DFT results

HSE06-D3(BJ)//r2SCAN+rVV10 run on OH-terminated amorphous HfO2 (6.7 OH nm⁻²), HfCl4 adsorbed on a full inhibitor layer of pivalic acid (bound by tBuCOOH + OH* → C5H9O2* + H2O; 3.3 per nm²), less one molecule per cell,, 1.19 nm² cell (remark: not checked against measurements; includes a rearrangement of the surface; one patch of a glass that a learned potential made) finished: molecular adsorption energy (negative if bound) = -2.15 eV
transition-state theory on r2SCAN+rVV10 run on dried non-crystalline SiO2 featuring exposed, strained Si sites and free OH groups at an areal density of 1.4 nm⁻², reaction [C4H9S]* + Ru(EtCp)2 → EtCp* + [C4H9S]Ru(EtCp) (Ru(EtCp)2 = bis(ethylcyclopentadienyl)ruthenium) at a full inhibitor layer of butanethiol (bound by BuSH → C4H9S* + H*; 0.7 per nm²), 1.45 nm² cell, gas at 10 Pa (remark: not checked against measurements; from a constrained structure, not a true saddle; one patch of a glass that a learned potential made; the slab has a lower form; with estimated vibrations) finished: log10 of the prefactor of the reaction from the adsorbed state in s⁻¹ (250 °C) = 11.1, log10 of the rate constant of the reaction from the adsorbed state in s⁻¹ (250 °C) = -19.7
transition-state theory on rev-vdW-DF2//r2SCAN+rVV10 run on bare Cu(110), reaction [C6H5N]H* + Hf(NMe2)4 → [C6H5N]Hf(NMe2)3* + HNMe2 (Hf(NMe2)4 = tetrakis(dimethylamido)hafnium) at a full inhibitor layer of aniline (bound by aniline → C6H6N* + ½ H2; 3.7 per nm²), less one molecule per cell,, 1.08 nm² cell, gas at 10 Pa (remark: not checked against measurements; with estimated vibrations) finished: log10 of the net rate per site in s⁻¹, ignoring competing reactions (150 °C) = -2.6, log10 of the net rate per site in s⁻¹, ignoring competing reactions (250 °C) = -3.2, log10 of the net rate per site in s⁻¹, ignoring competing reactions (350 °C) = -3.5
rev-vdW-DF2//r2SCAN+rVV10 run on clean (100) surface of TiN, reaction MoCl5 → MoCl4* + Cl* at a full inhibitor layer of phenylphosphonic acid (bound by PhPO3H2 → PC6H6O3* + ½ H2; 4.5 per nm²), less one molecule per cell,, 1.78 nm² cell (remark: not checked against measurements; a product has no bond to the surface, and might desorb) finished: reaction energy (from the separated reactants to the adsorbed products) = -1.83 eV